Task: estimate the r2SCAN result for MgMn₂S₄ (No. 74).
Answer: mean atomic volume 18.9 A^3/atom

Q: What does r2SCAN give for Ca₄Cu₃Ga (No. 25)?
A: The B_0 is 39 GPa.

Task: estimate the r2SCAN result for Ca5Pt (C2/m).
Answer: (ρλ)_max (worst transport axis) 35.0 ×10⁻¹⁶ Ω m² and transport spin polarization -8 %

Task: estimate the r2SCAN result for Sr₃MoO₆ (No. 1).
Answer: E_form -2.87 eV/atom

Q: What does r2SCAN give for BaV8O21 (P-1)?
A: The V_zz at the Ba nucleus is -8.44 ×10²¹ V/m², the Ba-site field-gradient asymmetry parameter is 0.87, the Ba quadrupolar coupling constant C_Q (absolute value) is 48.2 MHz and the highest nuclear quadrupole resonance frequency of barium is 27.0 MHz.

Q: What does r2SCAN give for Y₅Co₂Zn (No. 140) (remark: metallic, and in good metals electrons carry most of the heat)?
A: The bulk/shear modulus ratio is 3.38, the longitudinal wave speed c_L is 3.67 km s⁻¹, the shear wave velocity is 1.69 km s⁻¹, the mean acoustic wave velocity is 1.91 km s⁻¹, the T_D is 197 K and the minimum lattice thermal conductivity is 0.47 W m⁻¹ K⁻¹.

Task: estimate the r2SCAN result for Zr₁₀Ga₆N (No. 162).
Answer: E_form -0.79 eV/atom

Q: What does r2SCAN give for Mg4GaSn3 (Pmm2)?
A: The perceptual lightness L* is 84, the CIELAB a* is -2, the CIE 1976 b* coordinate is -5 and the colour coordinate C* (CIELAB) is 6.

Q: What does r2SCAN give for Ni₁₅CuGe₄ (No. 123)?
A: The Fermi-level DOS projected onto Ni 3d orbitals (per eV per Ni atom) is 0.81, the Fermi-level DOS projected onto Cu 3d orbitals (per eV per Cu atom) is 0.40, the Fermi-level DOS projected onto Ge 4s orbitals (per eV per Ge atom) is 0.053 and the Fermi-level DOS projected onto Ge 4p orbitals (per eV per Ge atom) is 0.12.

Q: What does r2SCAN give for Bi₂HgPuO₈ (No. 65)?
A: The E_form is -1.44 eV/atom.

Task: estimate the r2SCAN result for Sr₂MgAg (No. 123).
Answer: imaginary part of the interband dielectric function at 3 eV 5.1 and imaginary part of the interband dielectric function at 5 eV 2.6

Q: What does r2SCAN give for Li₂VO₂(PO₄) (No. 33)?
A: The elastic stiffness constant C44 is 45.3 GPa, the elastic stiffness constant C55 is 45.2 GPa and the elastic stiffness constant C66 is 34.3 GPa.